Compound	Symmetry	Functional	Remark	Energy of mixing from BaFeO3 and LaFeO3 in the Pm-3m structure [meV/atom]
cubic BaLaFe2O6	Fm-3m, cubic	DFT-PBE	doubtful: it includes the strain energy of another functional's geometry	-30.59